First-principles data

PBEsol run on HfTa2Si6 in C222, (001) surface, 19.9 Å film finished: work function = 4.25 eV
B3LYP run on tetragonal WO3 in P4/ncc finished: calculated widest gap near the Fermi level = 2.586 eV, calculated gap between filled and empty levels = 2.586 eV; vs measured: WO3 (P21/c): band gap = 2.7 eV (indirect)
LAK run on CdGeO3 in R-3c, Si substituting for Ge, 1 in 8 (remark: doubtful: it includes the strain energy of another functional's geometry) finished: substitution energy = -2.13 eV
PBEsol run on BiSn, (100) surface slab, slab thickness of about 9 Å finished: work function = 4.30 eV
PW91 run on NbS2Se2W in Cm finished: density of states within about 0.2 eV of the Fermi level = 0.493 states/eV per atom
r2SCAN+D3(BJ) run on PbF4 in I4/mmm, sheet, 1 layer finished: cleavage energy = 0.37 J/m²
r2SCAN+rVV10 run on GaSbSe2Te in C2/m, atomically thin sheet, 2-layer slab finished: ionization energy = 5.21 eV
r2SCAN run on PtSe in P42/mmc, Sb atom occupying a Se lattice site, sublattice concentration 1/16 finished: density of states within about 0.4 eV of the Fermi level = 0.377 states/eV per atom